DFT-HSE06 predicts that the (100) surface of RbCaCl3 in I4/mcm (3.7 Å film) has a theoretical lowest direct bandgap of 5.681 eV.
r2SCAN+SOC predicts that Ga substituting for Sn in Sn$_{3}$Au$_{2}$Pt in R$\bar{3}$c, no. 167 (site fraction 1/12) (remark: doubtful: it includes the strain energy of another functional's geometry) has an energy of substitution of 0.0 eV.
DFT-r2SCAN gives a neutral Zn antisite on the Ga site in Ga$_{2}$ZnCu$_{9}$ in P4/mmm, no. 123 (48-atom simulation cell) an average nearest-neighbor outward relaxation at the defect site of -0.003 Å and a largest atomic shift in the host crystal of 0.017 Å.
PET-OMAD-S+D3(BJ) (machine-learned potential) gives AlIn5Sb6 in P31m a bulk modulus K of 48 GPa.
DFT-HSE06 gives EuCo2P2 in I4/mmm an average DOS within approximately ±0.2 eV of the Fermi level of 0.324 states/eV per atom, a spin polarisation near the Fermi level of 13.02 % and a largest atomic spin magnetic moment of 6.805 μB.
DFT-PBEsol predicts that a (001)-oriented surface of VTi$_{2}$O$_{6}$ in Pnnm, no. 58 (12.4-Å-thick slab) has an average DOS within approximately ±0.2 eV of the Fermi level of 0.384 states/eV per atom, a spin polarisation near the Fermi level of 99.37 % and a largest atomic spin magnetic moment of 0.737 μB.
DFT-r2SCAN gives Ba4Ga2O in P21/m an average DOS within approximately ±0.4 eV of the Fermi level of 0.709 states/eV per atom.
DFT-PBEsol gives a (110)-oriented surface of Al$_{4}$RuSc$_{5}$ in P4/mmm, no. 123 (4.7-Å-thick slab) an average DOS within approximately ±0.2 eV of the Fermi level of 0.810 states/eV per atom.
rVV10 predicts that a 2D sheet of SnGeIn$_{4}$Te$_{8}$ in C2/m, no. 12 (2L) has a cleavage energy E$_{cl}$ of 0.3 J/m2.
DFT-PBEsol predicts that a (001)-oriented surface of NbNiO$_{4}$ in C2/m, no. 12 (12.2-Å-thick slab) has a total magnetic moment per atom of 0.1 μ_B/atom.
GAM predicts that Sn substituting for Sb (site 2 of 5) in Ga$_{4}$In$_{4}$As$_{3}$Sb$_{5}$ in Pmm2, no. 25 (site fraction 1/10) has a theoretical energy of the lowest unoccupied state relative to the highest occupied state of 0.000 eV.
optB88-vdW gives a neutral Sn-site vacancy (site 1 of 3) in Sn$_{3}$Ge$_{4}$C in P3m1, no. 156 (pure-element reservoirs, 32-atom supercell) (remark: doubtful: it includes the strain energy of another functional's geometry) an E$_{f}$ of 0.3 eV.